Computed values

r2SCAN+rVV10 run on a shorted capacitor of polar (Pca21) Hf0.5Zr0.5O2 (001) between Ti-ended TiN(111) electrodes, 8 cation planes thick, ordered alloy, rock-salt TiN strained to fit the film, abrupt single-domain model, polarization counted from cubic fluorite, with Mo in place of the metal of the electrode's first plane at its top interface, at the bottom electrode (remark: this method missed its lab check; includes any change in the interface's bonding) finished: n-type SBH difference between polarization states (away from minus toward the electrode) = 0.59 eV, effective charge-screening length l_eff = 0.049 angstrom
r2SCAN+rVV10 run on short-circuited W(110)/Pca2_1-Hf0.5Zr0.5O2(001)/W(110) heterostructure, 8 cation planes thick, ordered alloy, bcc W strained to fit the film, abrupt single-domain model, polarization counted from cubic fluorite, with 1/2 O removed for each outermost cation at its top interface, at the top electrode (remark: this method missed its lab check; includes any change in the interface's bonding) finished: n-type SBH difference between polarization states (away from minus toward the electrode) = 0.39 eV, effective charge-screening length l_eff = 0.032 angstrom
PBEsol with a finer k-mesh on r2SCAN+rVV10 geometries run on shorted MIM capacitor with a wurtzite AlN(0001) dielectric and Pt(111) electrodes, 8 cation planes thick, fcc Pt strained to fit the film, abrupt single-domain model, with 1 N removed and 1 O added for each outermost cation at its top interface, at the bottom electrode (remark: the same calculation in r2SCAN+rVV10 missed its lab check; an electrode reconstructed; includes any change in the interface's bonding) finished: n-type SBH difference between polarization states (away from minus toward the electrode) = -0.09 eV